When the neutral Sn vacancy (next to 3 In, 4 Ni and 2 Rh) in orthorhombic Sn$_{3}$In$_{3}$Ni$_{5}$Rh [Pmm2] (pure-element reservoirs, 24-atom supercell) is calculated with hybrid DFT (HSE06) (remark: doubtful: it includes the strain energy of another functional's geometry), the formation energy is 2.18 eV.

We ran HSE06+D3(BJ) on the neutral Te vacancy in monoclinic copper(I) telluride [C2/m] (Te-rich limit, 24-atom supercell) (remark: doubtful: it includes the strain energy of another functional's geometry) and found that its formation energy is 2.71 eV.

We ran r²SCAN+rVV10 on neutral antisite Pt on the Te sublattice (site 1 of 2) in triclinic ordered PtSe$_{1.2}$Te$_{0.8}$ [P$\bar{1}$] (pure-element reservoirs, 30-atom supercell) and found that its formation energy is 1.33 eV.

We ran hybrid DFT (HSE06) on the neutral O vacancy (site 2 of 2) in monoclinic NiMg$_{5}$O$_{6}$ [C2/m] (pure-element reservoirs, 36-atom supercell) (remark: doubtful: it includes the strain energy of another functional's geometry) and found that its formation energy is 6.37 eV.

When the neutral Rh vacancy in tetragonal Al$_{3}$Rh$_{2}$Fe [P4/mmm] (pure-element reservoirs, 24-atom supercell) is calculated with DFT (r2SCAN), the formation energy is 2.50 eV.

When a neutral Ga vacancy (site 3 of 3) in GaAlAs2 [Pm] (48-atom cell, from the pure elements) is calculated with PET-OMat-S (machine-learned potential), the formation energy is 3.28 eV.

When a neutral Hf interstitial in HfAs [R3m] (28-atom cell, Hf-rich) is calculated with optB88-vdW (remark: doubtful: it includes the strain energy of another functional's geometry), the formation energy is 4.29 eV.

When the neutral Ga vacancy in hexagonal GaPtZr [P6$_{3}$/mmc] (pure-element reservoirs, 36-atom supercell) is calculated with DFT-PBEsol (remark: doubtful), the formation energy is 2.56 eV.

When the neutral Nb vacancy in cubic Zn$_{4}$NbTi [F$\bar{4}$3m] (pure-element reservoirs, 24-atom supercell) is calculated with hybrid DFT (HSE06) (remark: doubtful: it includes the strain energy of another functional's geometry), the formation energy is 1.52 eV.

We ran r²SCAN+rVV10 on a neutral As-on-S antisite (site 4 of 4) in CuPbAsS3 [Pmn21] (24-atom cell, from the pure elements) (remark: doubtful: it includes the strain energy of another functional's geometry) and found that its formation energy is 1.65 eV.

We ran r²SCAN+rVV10 on neutral antisite Fe on the Rh sublattice in cubic PtRhFe$_{4}$ [F$\bar{4}$3m] (pure-element reservoirs, 24-atom supercell) (remark: doubtful: it includes the strain energy of another functional's geometry) and found that its formation energy is 0.69 eV.

When the neutral Al vacancy (site 3 of 3) in rhombohedral ordered Ga$_{0.25}$Al$_{0.75}$As [R3m] (in-plane biaxial strain of -2%, (0001) orientation (pseudocubic {111}), 32-atom simulation cell, elemental phases as reference) is calculated with DFT-PBEsol, the formation energy is 3.57 eV.

When the neutral Se vacancy in a sheet of ordered MoS$_{0.5}$Se$_{0.5}$Te (pure-element reservoirs, 36-atom supercell) is calculated with DFT (r2SCAN), the formation energy is 3.00 eV.

We ran SevenNet-l3i5 (machine-learned potential) on the neutral Te vacancy in tetragonal uranium oxytelluride [P4/nmm] (pure-element reservoirs, 24-atom supercell) and found that its formation energy is 1.36 eV.

We ran r²SCAN+SOC on the neutral Zn vacancy in orthorhombic ordered Hg$_{0.5}$Zn$_{0.5}$S$_{0.5}$Te$_{0.5}$ [I2$_{1}$2$_{1}$2$_{1}$] (pure-element reservoirs, 32-atom supercell) (remark: doubtful: it includes the strain energy of another functional's geometry) and found that its formation energy is 2.32 eV.

We ran rev-vdW-DF2 on a neutral Al interstitial in TaP [I41md] (36-atom cell, P-rich) (remark: doubtful: it includes the strain energy of another functional's geometry) and found that its formation energy is 3.59 eV.